Simulation summary

## single Ti atom adsorbed on free-standing puckered GeS monolayer
r2SCAN+rVV10 + SOC results
remark: the same atoms are lower as another defect; such values missed their lab check
acceptor ionization energy (0/−): 2.05 eV
(0/−) acceptor level below the conduction band: -0.10 eV
ε(0/-1) vs. vacuum: -3.28 eV

## diamond cubic elemental silicon in Fd-3m, interstitial magnesium, lowest-energy structure taken separately for each charge
HSE results
remark: one charge would lose its carrier to a band
(+/0) donor level above the valence band: 1.14 eV
pressure coefficient of ε(+1/0) − EV: -13 meV/GPa
d[EC − ε(+1/0)]/dP: -5 meV/GPa
experiment: Si (Fd-3m): defect level below the conduction band 0.1075 eV (for Mg, donor, interstitial Mg(0))

## Al7GaN8 in Cm, sodium-on-aluminum substitution, ordered compound, not a random alloy, Wyckoff site 2a, 4 × N at d_avg = 1.90 Å
DD-RSH-CAM results
remark: a lower state may be missing
(−/2−) double acceptor level above the valence band: 2.50 eV
(−/2−) double acceptor level below the conduction band: 3.49 eV

## monoclinic HfO2 in P21/c, Ir on Hf's site, in its lowest form at each charge
DD-r2SCAN results
remark: not checked against measurements
acceptor ionization energy (0/−): 3.06 eV
pressure coefficient of ε(0/-1) − EV: 20 meV/GPa
d[EC − ε(0/-1)]/dP: -12 meV/GPa

## cadmoselite (cadmium(II) selenide), hafnium-on-cadmium substitution
HSE06 + a hydrogenic model with r2SCAN's band mass results
remark: spin-orbit coupling matters here, and is left out; less sure for a partly filled d or f shell
(2+/+) double donor level above the valence band: 1.52 eV
(2+/+) double donor level below the conduction band: 0.07 eV
(+/0) donor level above the valence band: 1.57 eV
donor ionization energy (+/0): 0.02 eV

## 2H-MoS2 in P63/mmc, interstitial Al
r2SCAN+rVV10 with HSE06 band edges + a hydrogenic model with r2SCAN's band mass results
remark: a lower state may be missing
(+/0) donor level above the valence band: 1.39 eV
donor ionization energy (+/0): 0.09 eV

## AlIn3As4 in P-43m, iron-on-aluminum substitution, alloy with ordered site occupancies
r2SCAN+rVV10 with HSE06 band edges results
remark: spin-orbit coupling matters here, and is left out; less sure for a partly filled d or f shell; this method missed its lab check
acceptor ionization energy (0/−): 0.84 eV
(0/−) acceptor level below the conduction band: 0.20 eV

## free-standing InSe monolayer with Al at the In site
r2SCAN+rVV10 + SOC results
remark: such values missed their lab check
(2+/+) double donor level above the valence band: -0.95 eV
(2+/+) double donor level below the conduction band: 3.00 eV
ε(+2/+1) vs. vacuum: -7.19 eV
(+/0) donor level above the valence band: -0.27 eV
donor ionization energy (+/0): 2.32 eV
ε(+1/0) vs. vacuum: -6.51 eV

## rhombohedral diantimony tritelluride in R-3m, boron-on-tellurium substitution, Wyckoff 6c, CN = 3 (Sb), d_avg = 3.00 Å
HSE results
remark: an unsure finite-size correction; spin-orbit coupling matters here, and is left out; may be too deep; a charge may not be stable; this method missed its lab check
(−/2−) double acceptor level above the valence band: 0.21 eV
(−/2−) double acceptor level below the conduction band: 0.23 eV
(2−/3−) triple acceptor level above the valence band: 0.32 eV
(2−/3−) triple acceptor level below the conduction band: 0.11 eV

## rutile TiO2 in P42/mnm, interstitial Al
HSE results
remark: a lower state may be missing; the host's gap is unsure; this method missed its lab check
(3+/2+) triple donor level above the valence band: 3.13 eV
(3+/2+) triple donor level below the conduction band: 0.27 eV

## Al7ScN8 in Cm, iron-on-scandium substitution, alloy with ordered site occupancies
r2SCAN with HSE06 band edges results
remark: less sure for a partly filled d or f shell; a charge may not be stable; an unsure finite-size correction; the carriers may be the host's own; the host's gap may be too narrow; this method missed its lab check
(3+/2+) triple donor level above the valence band: 0.27 eV
(3+/2+) triple donor level below the conduction band: 5.08 eV

## Ir dissolved interstitially in a-SiCN:H with 39% H, average of the lowest-energy sites of the cells
r2SCAN+rVV10 on r2SCAN geometries results
remark: not checked against measurements; the glass is a bond-switching model; inside a band
(3+/+) transition level above the valence band: -0.46 eV

## O2 on Se's site in free-standing monolayer 1T-HfSe2
HSE results
remark: the same atoms are lower as another defect; such values missed their lab check
(0/2−) transition level above the valence band: 0.80 eV
(0/2−) transition level below the conduction band: 0.56 eV
ε(0/-2) vs. vacuum: -5.34 eV

## wurtzite AlN in P63mc, Zn on Al's site next to a vacancy of N, in its lowest form at each charge
DD-r2SCAN results
remark: not checked against measurements
(2+/+) double donor level above the valence band: 1.78 eV
pressure coefficient of ε(+2/+1) − EV: -28 meV/GPa
d[EC − ε(+2/+1)]/dP: 72 meV/GPa

## sapphire (aluminum(III) oxide), interstitial oxygen, spin magnetic moments of 0 and 1 μB in charge states 0 and -1, respectively
DD-r2SCAN results
remark: one charge is never the lowest (negative U)
acceptor ionization energy (0/−): 5.71 eV
(0/−) acceptor level below the conduction band: 4.44 eV

## zinc-blende SiGe, vacancy–fluorine defect pair (Va_Si–F_i), ordered-alloy cell, N↑ − N↓ equivalent to 2 μB with defect charge -1 and 1 μB with defect charge -2
r²SCAN results
remark: the same atoms are lower as another defect; the spin is unsure; one charge would lose its carrier to a band; this method missed its lab check
(−/2−) double acceptor level above the valence band: 0.81 eV
(−/2−) double acceptor level below the conduction band: -0.04 eV

## InGaZnO4 (indium gallium zinc oxide) in P2/m, selenium-on-oxygen substitution, cation-ordered supercell, global-minimum configuration found per charge state
HSE results
remark: its two charges lie on unlike sites or axes; not checked against measurements
(2+/0) transition level above the valence band: 1.21 eV
pressure coefficient of ε(+2/0) − EV: -17 meV/GPa
d[EC − ε(+2/0)]/dP: 40 meV/GPa

## β-trisilicon tetranitride, sulfur-on-nitrogen substitution, 3-fold Si-coordinated N site, mean distance 1.73 Å, total magnetic moment 0 μB for q = +1 and 1 μB for q = 0
DD-r2SCAN results
remark: one charge is never the lowest (negative U)
(+/0) donor level above the valence band: 4.71 eV
donor ionization energy (+/0): 2.24 eV

## monoclinic diarsenic triselenide, interstitial boron
DD-RSH-CAM results
remark: a lower state may be missing; this method missed its lab check
(+/0) donor level above the valence band: 1.16 eV
donor ionization energy (+/0): 1.02 eV
acceptor ionization energy (0/−): 1.41 eV
(0/−) acceptor level below the conduction band: 0.78 eV

## 4H-carborundum in P6_3mc, vacant carbon site, quasi-cubic (k) C site, total magnetic moment 1 μB for q = +1 and 0 μB for q = 0, metastable configuration for q = 0
DD-r2SCAN results
(+/0) donor level above the valence band: 1.99 eV
donor ionization energy (+/0): 1.51 eV

## oxygen atom replacing sulfur in a free-standing 1T-HfS2 monolayer
r2SCAN+rVV10 + SOC results
remark: such values missed their lab check
(2+/0) transition level above the valence band: -0.86 eV
(2+/0) transition level below the conduction band: 2.43 eV
ε(+2/0) vs. vacuum: -7.50 eV

## zinc-blende indium monophosphide, phosphorus on the indium site, lowest-energy structure taken separately for each charge
DD-r2SCAN results
(2+/+) double donor level above the valence band: 0.96 eV
pressure coefficient of ε(+2/+1) − EV: 18 meV/GPa
d[EC − ε(+2/+1)]/dP: 70 meV/GPa

## AlSb (aluminium antimonide) in F-43m, interstitial fluorine
HSE results
remark: a lower state may be missing; spin-orbit coupling matters here, and is left out; this method missed its lab check
(+/−) transition level above the valence band: 0.23 eV
(+/−) transition level below the conduction band: 1.52 eV

## a-In-Ga-O (In:Ga = 1:5) containing an O_i defect, at a site where it rests at charge 0 as a peroxide ion, with O bonded to Ga at 1.88 Å, In at 2.13 Å, and O bonded to Ga at 1.86 Å
r²SCAN results
remark: a learned potential made the glass; not checked against measurements, and a related check on crystals missed; one site in one model; includes a lasting rearrangement of the glass
(0/2−) transition level above the valence band: 0.86 eV